Computed values

a freestanding rutile-type SnO₂ (P42/mnm) nanosheet with (100) faces and a thickness of 6 cation layers (2×1 cell, with 1 × (O replaced by 2 Cl) on each face per 30 Å² cell) was studied in r2SCAN+rVV10 (remark: not checked against measurements), where its average bond distance of surface chlorine coordinated by 1 cation equals 2.36 Å, its average Bader charge q(Cl) at surface sites with 1 nearest-neighbour cation equals -0.56 e, its average bond length of 2-fold coordinated surface Cl equals 2.49 Å, its average Bader charge on surface Cl atoms bonded to 2 cations equals -0.53 e, its average bond length of 2-fold coordinated surface O equals 1.97 Å and its average Bader charge on surface O atoms bonded to 2 cations equals -1.16 e. Within r2SCAN+rVV10, a free-standing (001) slab of monoclinic (P21/c) ZrO₂ with 6 cation layers (HCl uptake: 1 per 27 Å² per face) (remark: not checked against measurements; sensitive to the arrangement of H) is found to have a mean bond length of Cl bound to 1 cation (at the face with the lower vacuum level) of 2.50 Å, a mean Bader charge of Cl bound to 1 cation (at the face with the lower vacuum level) of -0.70 e, an average bond length of 2-fold coordinated O at the surface with the lower vacuum level of 1.98 Å, an average Bader charge of 2-fold cation-coordinated oxygen at the lower-vacuum-level surface of -1.25 e, an average bond length of 3-fold coordinated O at the surface with the lower vacuum level of 2.08 Å and an average Bader charge of 3-fold cation-coordinated oxygen at the lower-vacuum-level surface of -1.30 e. Within r2SCAN+rVV10, a free-standing (001) slab of polar orthorhombic (Pca21) HfO₂ with 6 cation layers (polar axis along c, 1 × (O → 2 Cl) per face per 26 Å² cell, face polarity as cut) (remark: not checked against measurements; the film left that phase as it relaxed, and what it became depends on the search) is found to have a mean bond length of Cl bound to 1 cation (at the polarization's negative face) of 2.38 Å, a mean Bader charge of Cl bound to 1 cation (at the polarization's negative face) of -0.62 e, a mean bond distance from Cl to its 2 nearest-neighbor cations at the surface the polarization points away from of 2.52 Å, an average Bader charge of Cl bonded to 2 cations at the negative polar face of -0.64 e, a mean bond distance from O to its 2 nearest-neighbor cations at the surface the polarization points away from of 1.92 Å and an average Bader charge of O bonded to 2 cations at the negative polar face of -1.19 e. Within r2SCAN+rVV10, a free-standing (010) slab of monoclinic (P21/c) Hf₀.₅Zr₀.₅O₂ with 6 cation layers (Hf/Zr in alternate layers, double-sided adsorption, 2 HCl per side, cell area 27 Å²) (remark: not checked against measurements) is found to have an average bond distance of surface chlorine coordinated by 1 cation of 2.48 Å, an average Bader charge q(Cl) at surface sites with 1 nearest-neighbour cation of -0.66 e, an average bond length of 2-fold coordinated surface Cl of 2.60 Å, an average Bader charge on surface Cl atoms bonded to 2 cations of -0.66 e, an average bond length of 3-fold coordinated surface O of 2.10 Å and an average Bader charge on surface O atoms bonded to 3 cations of -1.30 e. Within r2SCAN+rVV10, a freestanding corundum-type Al₂O₃ (α phase, R-3c) nanosheet with (01-12) faces and a thickness of 8 cation layers (orientation given for a 4.8 × 4.8 × 13.0 Å bulk cell, each surface carrying 1 adsorbed HCl per 24 Å²) (remark: not checked against measurements) is found to have an average bond distance of surface chlorine coordinated by 1 cation of 2.21 Å, an average Bader charge q(Cl) at surface sites with 1 nearest-neighbour cation of -0.79 e, an average bond length of 3-fold coordinated surface O of 1.83 Å, an average Bader charge on surface O atoms bonded to 3 cations of -1.64 e, an average bond length of 4-fold coordinated surface O of 1.92 Å and an average Bader charge on surface O atoms bonded to 4 cations of -1.68 e.